In-Ga-Zn oxide (amorphous, 5:1:3 metal atomic ratio), defect-free by LAK on r²SCAN geometries (remark: such values missed their lab check, which had only other elements; a learned potential made the glass) -> mean size of the quadrupole coupling C_Q of ¹¹⁵In (mean over 6 quenched samples) 195 MHz, mean size of the quadrupole coupling C_Q of ¹¹⁵In (lowest of 6 quenched samples) 176 MHz, mean size of the quadrupole coupling C_Q of ¹¹⁵In (highest of 6 quenched samples) 205 MHz, scatter (1σ) of the mean size of the quadrupole coupling C_Q of ¹¹⁵In (over 6 quenched samples) 10 MHz
amorphous InGaZnO4 quenched at 3 K/ps, defect-free by r²SCAN with semicore states (remark: such values missed their lab check, which had only other elements; a learned potential made the glass) -> mean size of the quadrupole coupling C_Q of ¹¹⁵In (mean over 8 quenched samples) 223 MHz, mean size of the quadrupole coupling C_Q of ¹¹⁵In (lowest of 8 quenched samples) 196 MHz, mean size of the quadrupole coupling C_Q of ¹¹⁵In (highest of 8 quenched samples) 247 MHz, scatter (1σ) of the mean size of the quadrupole coupling C_Q of ¹¹⁵In (over 8 quenched samples) 15 MHz
amorphous In-Ga-Zn oxide (In:Ga:Zn = 3:2:1), 36 In atoms, defect-free, quenched sample 8 by r²SCAN (remark: such values missed their lab check, which had only other elements; a learned potential made the glass) -> mean size of the quadrupole coupling C_Q of ¹¹⁵In (over all) 221 MHz, mean size of the quadrupole coupling C_Q of ¹¹⁵In (over the 14 bonded to 5 O) 225 MHz, mean size of the quadrupole coupling C_Q of ¹¹⁵In (over the 21 bonded to 6 O) 207 MHz
a-InGaO (In:Ga = 1:2), 24 In atoms, quenched, defect-free, sample ID 8 by HSE06 on r²SCAN geometries (remark: such values missed their lab check, which had only other elements; a learned potential made the glass) -> mean size of the quadrupole coupling C_Q of ¹¹⁵In (over all) 220 MHz, mean size of the quadrupole coupling C_Q of ¹¹⁵In (over the 14 bonded to 5 O) 192 MHz, mean size of the quadrupole coupling C_Q of ¹¹⁵In (over the 9 bonded to 6 O) 255 MHz
a-InZnO (In:Zn = 1:5), 12 In atoms, quenched, defect-free, sample ID 3 by HSE06 on r²SCAN geometries (remark: such values missed their lab check, which had only other elements; a learned potential made the glass) -> mean size of the quadrupole coupling C_Q of ¹¹⁵In (over all) 197 MHz, mean size of the quadrupole coupling C_Q of ¹¹⁵In (over the 6 bonded to 5 O) 218 MHz, mean size of the quadrupole coupling C_Q of ¹¹⁵In (over the 6 bonded to 6 O) 176 MHz
In-Ga-Zn oxide (amorphous, 1:2:1 metal atomic ratio), 18 In atoms, quenched, defect-free, sample ID 5 by r²SCAN (remark: such values missed their lab check, which had only other elements; a learned potential made the glass) -> mean size of the quadrupole coupling C_Q of ¹¹⁵In (over all) 240 MHz, mean size of the quadrupole coupling C_Q of ¹¹⁵In (over the 10 bonded to 5 O) 266 MHz, mean size of the quadrupole coupling C_Q of ¹¹⁵In (over the 7 bonded to 6 O) 208 MHz
a-InZnO (In:Zn = 2:1), 48 In atoms, quenched, defect-free, sample ID 6 by HSE06 on r²SCAN geometries (remark: such values missed their lab check, which had only other elements; a learned potential made the glass) -> mean size of the quadrupole coupling C_Q of ¹¹⁵In (over all) 194 MHz, mean size of the quadrupole coupling C_Q of ¹¹⁵In (over the 18 bonded to 5 O) 180 MHz, mean size of the quadrupole coupling C_Q of ¹¹⁵In (over the 28 bonded to 6 O) 205 MHz